[DD-RSH-CAM] SiGeC4N8 in P-43m (remark: doubtful: the step to a band edge, which was taken from another method's bands, may not hold here): computed band gap = 7.71 eV
[r²SCAN+rVV10] P2SSc4Se in No. 15: computed band gap = 0.00 eV
[HSE] F8Ge2Zr in No. 12, 2D sheet, number of layers: 3: computed band gap = 5.76 eV
[LDA] PtRu2Ti3 in No. 123: computed band gap = 0.00 eV
[GGA-PBEsol] AsTe2 in P-3m1, (11-20) surface, 14.5 Å film: computed band gap = 0.00 eV
[HSE] (110)-oriented InMgScZn surface in No. 216, 21.6 Å thick film: computed band gap = 0.00 eV
[r²SCAN] CaCoSb2 in P4/nmm, (101) surface, 7.8 Å film: computed band gap = 0.00 eV
[HSE] (10-11)-oriented Si3Yb5 surface in No. 193, 11.9 Å thick film: computed band gap = 0.00 eV
[r²SCAN] Ag2CsF6K in No. 97: computed band gap = 0.00 eV
[HSE] C4SiTiW2 in No. 156: computed band gap = 0.00 eV
[WC] Pb8S5Se3 in No. 10: computed band gap = 0.27 eV
[HSE] (100)-oriented LaNiRhSn2 surface in No. 129, 4.4 Å thick film: computed band gap = 0.00 eV
[HSE] (010)-oriented IrNi5 surface in No. 8, 5.1 Å thick film: computed band gap = 0.00 eV
[GGA-PBEsol] FeMoS4W2 in No. 2: computed band gap = 0.00 eV
[GGA-PBEsol] La2Ni2Ga in P4/mbm, (100) surface, 7.2 Å film: computed band gap = 0.00 eV
[HISS] Ti5Ga3 in I4/mcm: computed band gap = 0.00 eV